We ran r²SCAN on the Ge-H pair (Ge_Ga–H_i) in wurtzite gallium(III) nitride (Cs-symmetric defect, net charge 0) and found that its hydrogen–germanium bond distance in the defect center is 1.659 Å and its total spin magnetic moment is 0 μB.
We ran HSE06 on the F-H pair (F_i–H_i) in α-germanium (trigonal C_3v center with net charge 0, cell parameters taken from experiment) (remark: the structure may be metastable in r2SCAN) and found that its shortest defect bond length d_H-Ge from a single-k-point calculation in the 64-site supercell is 1.550 Å and its defect bond length d_F-Ge from a single-k-point calculation in the 64-site supercell is 1.882 Å.